Calculated properties

Formula, Functional, Remark, Result
F_O in amorphous In-Ga-Zn-O (In:Ga:Zn = 3:1:1), hybrid DFT (HSE06), a learned potential made the glass; not checked against measurements; the sites that gave a value needn't be typical, "RMS deviation of the O vacancy filling reaction energy from its site average (source ½F₂, q = 0 unfilled and +1 filled, electron chemical potential at the CBM) 0.55 eV; RMS deviation of the O vacancy filling reaction energy from its site average (source ½F₂, q = +2 unfilled and +1 filled, electron chemical potential at the CBM) 0.53 eV"
F on O's site in amorphous In-Ga-Zn oxide (In:Ga:Zn = 5:1:6), HISS, a learned potential made the glass; not checked against measurements, "RMS deviation of the O vacancy filling reaction energy from its site average (source ½F₂, q = 0 unfilled and +1 filled, electron chemical potential at the CBM) 0.54 eV"
F_O in amorphous In-Ga-Zn-O (In:Ga:Zn = 1:3:6), DFT (r2SCAN), a learned potential made the glass; not checked against measurements, "RMS deviation of the O vacancy filling reaction energy from its site average (source ½F₂, q = 0 unfilled and +1 filled, electron chemical potential at the CBM) 0.31 eV; RMS deviation of the O vacancy filling reaction energy from its site average (source ½F₂, q = +2 unfilled and +1 filled, electron chemical potential at the CBM) 0.30 eV"
F_O in amorphous In-Ga-Zn-O (In:Ga:Zn = 2:1:3), hybrid DFT (HSE06), a learned potential made the glass; not checked against measurements, "RMS deviation of the O vacancy filling reaction energy from its site average (source ½F₂, q = 0 unfilled and +1 filled, electron chemical potential at the CBM) 0.48 eV"
F_O in amorphous In-Ga-Zn-O (In:Ga:Zn = 1:3:2), HSE06 (relaxed in HSE06), a learned potential made the glass; not checked against measurements, "RMS deviation of the O vacancy filling reaction energy from its site average (source ½F₂, q = 0 unfilled and +1 filled, electron chemical potential at the CBM) 0.30 eV; RMS deviation of the O vacancy filling reaction energy from its site average (source ½F₂, q = +2 unfilled and +1 filled, electron chemical potential at the CBM) 0.68 eV"
one F atom replacing one O atom in amorphous In-Ga oxide (In:Ga atomic ratio 3:1), hybrid DFT (HSE06), a learned potential made the glass; not checked against measurements; the sites that gave a value needn't be typical, "RMS deviation of the O vacancy filling reaction energy from its site average (source ½F₂, q = 0 unfilled and +1 filled, electron chemical potential at the CBM) 0.36 eV"
Cl on O's site in amorphous InGaZnO4 of low density (5.24 g/cm³), DD-PBE0, a learned potential made the glass; not checked against measurements, "RMS deviation of the O vacancy filling reaction energy from its site average (source ½Cl₂, q = 0 unfilled and +1 filled, electron chemical potential at the CBM) 0.53 eV; RMS deviation of the O vacancy filling reaction energy from its site average (source ½Cl₂, q = +2 unfilled and +1 filled, electron chemical potential at the CBM) 0.52 eV"
Cl_O in amorphous In-Ga-Zn-O (In:Ga:Zn = 2:3:1), HSE06 (relaxed in HSE06), a learned potential made the glass; not checked against measurements; the sites that gave a value needn't be typical, "RMS deviation of the O vacancy filling reaction energy from its site average (source ½Cl₂, q = 0 unfilled and +1 filled, electron chemical potential at the CBM) 0.63 eV; RMS deviation of the O vacancy filling reaction energy from its site average (source ½Cl₂, q = +2 unfilled and +1 filled, electron chemical potential at the CBM) 0.57 eV"
N_O in amorphous In-Ga-Zn-O (In:Ga:Zn = 5:1:3), DD-PBE0, "a learned potential made the glass; not checked against measurements, and a related check on crystals missed; the sites that gave a value needn't be typical", "RMS deviation of the O vacancy filling reaction energy from its site average (source ½N₂, q = 0 unfilled and -1 filled, electron chemical potential at the CBM) 0.87 eV; RMS deviation of the O vacancy filling reaction energy from its site average (source ½N₂, q = +2 unfilled and -1 filled, electron chemical potential at the CBM) 0.88 eV"
Cl on O's site in amorphous In-Ga-Zn oxide (In:Ga:Zn = 1:2:1), hybrid DFT (HSE06), a learned potential made the glass; not checked against measurements; the sites that gave a value needn't be typical, "RMS deviation of the O vacancy filling reaction energy from its site average (source ½Cl₂, q = 0 unfilled and +1 filled, electron chemical potential at the CBM) 0.61 eV; RMS deviation of the O vacancy filling reaction energy from its site average (source ½Cl₂, q = +2 unfilled and +1 filled, electron chemical potential at the CBM) 0.54 eV"
one N atom replacing one O atom in amorphous In-Ga oxide (In:Ga atomic ratio 2:1), HISS, "a learned potential made the glass; not checked against measurements, and a related check on crystals missed; the sites that gave a value needn't be typical", "RMS deviation of the O vacancy filling reaction energy from its site average (source ½N₂, q = 0 unfilled and -1 filled, electron chemical potential at the CBM) 0.73 eV; RMS deviation of the O vacancy filling reaction energy from its site average (source ½N₂, q = +2 unfilled and -1 filled, electron chemical potential at the CBM) 0.71 eV"
F on O's site in amorphous In-Zn oxide (In:Zn = 2:1), HISS, a learned potential made the glass; not checked against measurements, "RMS deviation of the O vacancy filling reaction energy from its site average (source ½F₂, q = +2 unfilled and +1 filled, electron chemical potential at the CBM) 0.64 eV"
F on O's site in amorphous In-Ga-Zn oxide (In:Ga:Zn = 4:2:3), DD-PBE0, a learned potential made the glass; not checked against measurements, "RMS deviation of the O vacancy filling reaction energy from its site average (source ½F₂, q = 0 unfilled and +1 filled, electron chemical potential at the CBM) 0.30 eV"
F_O in amorphous In-Ga-Zn-O (In:Ga:Zn = 2:1:2), HSE06 (relaxed in HSE06), a learned potential made the glass; not checked against measurements; the sites that gave a value needn't be typical, "RMS deviation of the O vacancy filling reaction energy from its site average (source ½F₂, q = 0 unfilled and +1 filled, electron chemical potential at the CBM) 0.40 eV"
one F atom replacing one O atom in amorphous In-Ga oxide (In:Ga atomic ratio 1:5), HSE06 (relaxed in HSE06), a learned potential made the glass; not checked against measurements, "RMS deviation of the O vacancy filling reaction energy from its site average (source ½F₂, q = 0 unfilled and +1 filled, electron chemical potential at the CBM) 0.40 eV; RMS deviation of the O vacancy filling reaction energy from its site average (source ½F₂, q = +2 unfilled and +1 filled, electron chemical potential at the CBM) 0.63 eV"